First-principles data

## FeCrTeO₆ (P4₂nm, #102)
r2SCAN+U results
formation energy: -1.7 eV per atom

## Ti5NbC5 (Cm)
DFT-r2SCAN results
formation energy: -1.0 eV per atom